{"formula": "Si(100)-2×1 fully terminated by H–Si–Si–H dimers", "case": "reaction Si-H* + AlMeCl2 → Si-AlCl2* + CH4 (ligand exchange on a hydrogen-ended surface), 1.18 nm² cell", "xc": "r2SCAN+rVV10", "change in the cell's outward dipole (at the transition state, from the surface before the step) [e Å]": -0.04, "Hirshfeld charge of the reacting Si atom (at the transition state) [e]": -0.01, "Hirshfeld charge of the reacting H atom (at the transition state) [e]": 0.00, "Hirshfeld charge of the reacting Al atom (at the transition state) [e]": 0.37, "Hirshfeld charge of the reacting C atom (at the transition state) [e]": -0.19, "change in the cell's outward dipole (after the step, with any gaseous product gone, from the surface before the step) [e Å]": -0.22}
{"formula": "α-cristobalite SiO2(101) with 4.9 single silanols per nm²", "case": "reaction O-H* + Ti(NEtMe)4 → O-Ti(NEtMe)3* + HNEtMe (first ligand exchange), 1.63 nm² cell", "xc": "r2SCAN+rVV10", "change in the cell's outward dipole (after the step, with any gaseous product gone, from the surface before the step) [e Å]": 0.78}
{"formula": "clean rutile SnO2(110) surface", "case": "etch step CCl4(g) → CCl3 (near the surface, with no covalent bond to it) + Cl (on 1 Sn), where the CCl3 is held as a cation (CCl4 breaking its C-Cl bond), 1.29 nm² cell", "xc": "r2SCAN+rVV10", "remark": "sensitive to the slab's thickness; the product is barely a minimum", "change in the cell's outward dipole (with the products adsorbed, from the surface before the step) [e Å]": 1.36}
{"formula": "H-Ge(110) surface with each top Ge atom singly terminated", "case": "etch step (*Ge)(*GeH)2Ge• + CF4(g) → (*Ge)(*GeH)2GeF + CF3(g) (the dangling bond taking F from CF4), 1.36 nm² cell", "xc": "r2SCAN+rVV10", "change in the cell's outward dipole (at the transition state, from the surface before the step) [e Å]": 0.02, "Hirshfeld charge of the reacting Ge atom (at the transition state) [e]": 0.10, "Hirshfeld charge of the reacting C atom (at the transition state) [e]": 0.32, "Hirshfeld charge of the reacting F atom (at the transition state) [e]": -0.20, "change in the cell's outward dipole (after the step, with any gaseous product gone, from the surface before the step) [e Å]": -0.14}
{"formula": "non-crystalline Si3N4 with areal densities of 4.3 fluorine atoms/nm² and 4.3 NH groups/nm²", "case": "etch step (*N)2(*NH)SiF + HF(g) → (*N)(*NH)SiF2 + *NH (HF breaking the Si-N back bond (to *N)), at the Si that starts bonded to F at 1.59, N at 1.69, N at 1.80 and N at 1.84 Å, whose 1.80 Å bond breaks, 1.16 nm² cell", "xc": "r2SCAN+rVV10", "remark": "a ligand bridges two atoms, which the equation doesn't show; its edge-sharing tetrahedra may be unusually reactive; one patch of a glass that a learned potential made; one site of one small amorphous model; the surface is metastable, as it has a lower form", "change in the cell's outward dipole (with the products adsorbed, from the surface before the step) [e Å]": -0.02}